Calculated properties

With PBEsol+DMFT, we obtain for a Cd dopant on an Al site (Cd_Al) in B2 AlFe (1 of 16 replaced) a largest lasting moment of a d shell in the paramagnet of 0.963 μB and a largest instantaneous moment of a d shell of 1.891 μB. Calculations on a sheet of Nb7S12 in C2/m (1 layer) with rev-vdW-DF2 yield a density of states within about 0.2 eV of the Fermi level of 0.562 states/eV per atom.